DFT results

With r²SCAN, we obtain for intermetallic Ca3Zn2Ga [C2/c] a D_calc of 3.42 g cm⁻³, a signed distance to the hull of all other phases (positive above) of 14 meV atom⁻¹, a cohesive energy (E_coh) of 2.35 eV per atom and a density of states at the Fermi level of 0.54 per eV per atom.
With HSE06 with spin-orbit coupling where it matters, at 300 K, we obtain for SnGe3O8 [Immm] a conduction-band DOS effective mass from HSE06 of 0.26 m_0.
Calculations on ordered GeTe0.5Se0.5 [R-3m] with HSE yield a calculated smallest direct gap of 0.48 eV and a bandgap calculated with spin–orbit coupling (SOC) of 0.36 eV.
With the study of adsorption in BEEF-vdW (on RPBE's structures), we obtain for the intermetallic Li2Au4In3 (100) surface [C2/m] (slab: large) a BEEF-vdW ensemble uncertainty in the Cl adsorption energy of 0.26 eV.
With r²SCAN, we obtain for intermetallic Hf2Ni2Hg [Cmmm] a mean atomic volume of 17 Å^3/atom.
Calculations on Cs8Cu16IrV7Se32 [P1] with r2SCAN+rVV10 yield a D_calc of 5.16 g cm⁻³, a signed distance to the hull of all other phases (positive above) of 29 meV atom⁻¹ and a cohesive energy (E_coh) of 3.92 eV per atom.
With r2SCAN, against HSE06's band edges, we obtain for yttrium at the titanium position (Y(Ti)) in Ruddlesden–Popper O7Sr3Ti2 an acceptor energy level EA measured from the top of the valence band of 0.73 eV and a min(ET − EV, EC − ET) for the deepest defect level of 0.73 eV.
With r2SCAN+rVV10, we obtain for CdSiSb2 [I-42d] a calculated smallest direct gap of 0.65 eV.
With r2SCAN+rVV10, we obtain for the lanthanum platinum arsenide LaPt3As [P4/nmm] a net spin moment of 0.0 μB/atom.
With r2SCAN+rVV10, we obtain for Hf4SnC3 [P63/mmc] a bulk modulus K of 188 GPa.
With r²SCAN, we obtain for the (11-1) surface of indium ruthenium oxide InRuO4 [P2/c] a ΔE_ads of undissociated H2 at the r²SCAN level of -0.21 eV.
Calculations on La4Bi2Te [P4/mmm] with r2SCAN+rVV10 yield a formation energy per atom of -1.1 eV per atom.